First-principles data

[r2SCAN meta-GGA] amorphous InGaZnO4 of low density (4.75 g/cm³), O atom (bonded to 1 In, 1 Ga and 1 Zn; 3.53 Å from the defect) at an O vacancy holding one H (charge +1; as H on metal; the missing O was bonded to 1 In, 1 Ga and 1 Zn; nearest metals In at 2.0 Å, Zn at 2.0 Å, Ga at 3.4 Å, In at 3.6 Å and Zn at 4.1 Å) (remark: such values missed their lab check; a learned potential made the glass): nuclear quadrupole coupling constant C_Q of ¹⁷O = 5.28 MHz, EFG asymmetry parameter η = 0.72